When Ge displaced from its lattice site in SiC is calculated with VASP (LDA), the Ed is 27.7 eV, the minimum incident electron energy to displace an atom is 584 keV, the activation energy for return is 0.586 eV and the ΔV_rel of the defect pair is 12.8 Å3.
We ran VASP (PBEsol) on SnS with a SnSe content of 30% and sodium doping of 10^18.4 cm⁻³, for a growth temperature of 350 °C and an anion share of 1 (remark: in holes, at the solubility limit) and found that its base-10 logarithm of the doping limit per cm³ is 20.27.
We ran r2SCAN on NaGaF₄ (Cmcm, no. 63) and found that its volume is 12.9 Å³ per atom.
When the (001) face of CrRh₂Te₄ (C2/m, no. 12) is calculated with RPBE, the RPBE adsorption energy of O is -0.57 eV, the E_ads of CO (RPBE) is -1.13 eV and the O adsorption energy minus CO adsorption energy (RPBE) is 0.56 eV.
When diamond (111) terminated with 2/3 H and 1/3 OH under −2% strain is calculated with PBEsol (remark: counted from the hydrogen-terminated face), the surface stress change is -0.387 N/m.
When HfRh₃B₄ (P6₃/m, no. 176) is calculated with r2SCAN, the volume is 10.7 Å³ per atom.
We ran r2SCAN on lead tetrafluoride (I4/mmm, no. 139) and found that its net magnetic moment μ is 0.00 Bohr magnetons per atom.
When the (101) face of Rh₃Te₄ (C2/m, no. 12) is calculated with RPBE, the RPBE adsorption energy of O is 2.04 eV, the E_ads of OH (RPBE) is 1.07 eV and the O adsorption energy minus OH adsorption energy (RPBE) is 0.97 eV.
We ran RPBE on Rh(111) (T = 95 °C, p = 100 Pa) (remark: counted from water less hydrogen) and found that its energy of O* is 0.67 eV.
When SiC: 4H-SiC with 3 Cl and 1 Si added, in charge state +2, structure d8e025 is calculated with r2SCAN, the energy referenced to the starting point is 1.20 eV.
We ran our DFT code (r²SCAN) on magnesium-doped CuGaO₂ with a dopant concentration of 10^20.63 cm⁻³, annealed at 775 °C after growth at 1100 °C, an anion share of 1, a copper share of 1 and a hydrogen partial pressure of 10^−2 bar (remark: hydrogen from H2 or its compound with the anion, whichever gives it the lower chemical potential) and found that its decimal logarithm of the compensation charge density in cm⁻³ is 16.19.
We ran r²SCAN+rVV10 on B1 lanthanum phosphide and found that its net magnetic moment μ is 0.00 Bohr magnetons per atom.
When BaCuAs (P6₃/mmc, no. 194) is calculated with r2SCAN, the net magnetic moment μ is 0.00 Bohr magnetons per atom.
When Sr2TeF2 (I4/mmm) is calculated with r²SCAN+rVV10, the formation energy from the elements is -3.38 eV/atom.
When Si: the Si(001) surface with 1 B and 2 Si added, structure af6b83 is calculated with our DFT code (PBEsol), the energy referenced to the starting point is -2.34 eV.
We ran r2SCAN on Ru₂Al₃ (I4/mmm, no. 139) and found that its formation energy from the elements is -0.77 eV/atom.
We ran r2SCAN on SmNiGa2 (Cmmm) and found that its ρ_calc is 7.85 g/cc, its E_hull (compound itself excluded from the hull) is -26 meV/atom and its DOS(EF) is 0.51 per eV per atom.
When the (100) surface of WSI (F-43m) is calculated with r²SCAN+rVV10, the semi-local DFT ionization potential (IP) is 4.89 eV and the semi-local DFT electron affinity (EA) is 3.33 eV.
We ran r2SCAN on HfCu₂Si₂ (P4/nmm, no. 129) and found that its ρ_calc is 8.51 g/cc, its E_hull (compound itself excluded from the hull) is 102 meV/atom, its E_coh per atom is 5.01 eV/atom and its DOS(EF) is 0.14 per eV per atom.
When HfO2: monoclinic HfO2 with 1 O and 3 H added, in charge state −1, structure 245a16 is calculated with r2SCAN, the energy referenced to the starting point is -3.49 eV.
We ran HSE06+D3 on copper aluminum ditelluride (P-4m2, no. 115) and found that its volume is 26.2 Å³ per atom.
We ran PBE0 on CsCaZrF7 (Cmcm) and found that its volume is 17.2 Å³ per atom.
We ran r²SCAN+rVV10 on Na₃ErCl₆ (P2₁/c, no. 14) (remark: 4f levels left out) and found that its calculated min. direct gap is 6.03 eV.
We ran HSE (33% exact exchange) defect energies in mass action on Na-doped CuI (10^16.5 cm⁻³) grown at 340 °C with an anion share of 0.75 and found that its decimal logarithm of the hole number density per cubic centimetre is 20.11, its decimal logarithm of the compensation charge density in cm⁻³ is 13.75, its log10 dopant solubility [cm^-3] is 14.53 and its thermodynamic supersaturation is 0.240 eV.
When Nb₂Pb₂C (P-3m1, no. 164) is calculated with r2SCAN, the formation energy from the elements is -0.25 eV/atom.
We ran PBE on KRh₂Pb₂ (I4/mmm, no. 139) and found that its volume is 27.3 Å³ per atom.
We ran r2SCAN on VCuGa₂ (P4/mmm, no. 123) and found that its formation energy from the elements is -0.21 eV/atom.
When EuNiSi₂ (Cmcm, no. 63) is calculated with r2SCAN, the formation energy from the elements is -0.70 eV/atom.
When cadmium pyroantimonate (Fd-3m, no. 227) is calculated with DD-r²SCANH with spin-orbit coupling, the calculated bandgap is 3.30 eV.
We ran PBE on Au₂Be (I4/mmm, no. 139) and found that its formation energy from the elements is -0.14 eV/atom.
When La₂PtIn (Fm-3m, no. 225) is calculated with PBE, the calculated bandgap is 0.00 eV.
When NdPaN₂Se (Pnnm, no. 58) is calculated with r2SCAN (remark: 4f moments left out), the net magnetic moment μ is 0.00 Bohr magnetons per atom.